{"compound": "beryllium-doped 4H-SiC (P6_3mc) containing 1.3×10²¹ cm⁻³ of substitutional Be_Si (2.78% of that sublattice)", "system": "neutral dopant in a periodic supercell, hexagonal site with 4 C neighbors, undoped r2SCAN lattice parameters, 3m site symmetry, without SOC", "method": "r²SCAN", "remark": "the same calculation in HSE06 missed its lab check; another form is close in energy, and other methods may prefer it", "hole optical mass from rigid-band filling of the pure host to the same carrier concentration [m₀]": 1.13, "unscreened intraband plasma energy ħω_p of the dopant-free host with the Fermi level rigidly shifted to the same hole density [eV]": 1.81}
{"compound": "BAs:Se (F-43m, N_Se = 5.7×10²⁰ cm⁻³, 1.56% of As sites)", "system": "periodically repeated neutral dopants, lattice constants fixed at the undoped r2SCAN values, no SOC", "method": "HSE06 on r2SCAN geometries", "remark": "this method missed its lab check", "optical effective mass of the undoped host in the rigid-band approximation at the same electron concentration [m₀]": 0.325, "bare plasma frequency ωp of the pristine host under rigid-band n-type doping to the same carrier density [eV]": 1.56}